monoclinic hafnium oxide, W<sub>Hf</sub>-Ca<sub>Hf</sub> associate, charge -2, spin 1, about C1 symmetry, nucleus: Ca with 7 O at 2.20 to 2.42 Å, part of the defect, 3.29 Å from the atom with the most spin by PBEsol on HSE06 geometries (remark: the isotropic part lacks core polarization) => isotropic hyperfine coupling constant a<sub>iso</sub> of ⁴³Ca -0.92 MHz, anisotropic ⁴³Ca hyperfine constant b (A∥ = a + 2b) -0.16 MHz
C_Se–V_Se complex with both defects in the same Se plane of free-standing monolayer 2H-MoSe<sub>2</sub> by r2SCAN+rVV10 => stable charge state at midgap Fermi level 0.00 e
Si(100)-(2×1), with one OH and one H on each dimer, and every OH on the same side of the row, C atom (in a molecule with no bond to the surface; bonded to 2 H, O and C) of intact adsorbed SiMe3(OEt), coverage 0.85 per nm² by r2SCAN ΔSCF on r2SCAN+rVV10 geometries (remark: its lab check passed, but had no case like this; the surface is metastable, as it has a lower form) => C 1s binding energy (referenced to the vacuum level of the adsorbate-free surface, calibrated to one measured line) 291.79 eV
ZrSiO4 (I41/amd), F on O's site next to N on O's site, charge +1, spin 1/2, about Cs symmetry, nucleus: O with 1 Si at 1.62 Å and 2 Zr at 2.13 to 2.28 Å, 2.85 Å from the atom with the most spin, mean of 2 alike by PBEsol on HSE06 geometries => ¹⁷O A<sub>iso</sub> -1.27 MHz, ¹⁷O anisotropic HFCC A<sub>aniso</sub> (A∥ = A<sub>iso</sub> + 2A_aniso) -3.29 MHz, C<sub>Q</sub>(¹⁷O) -2.44 MHz, spin density integrated over the atom's Voronoi cell 0.019 electrons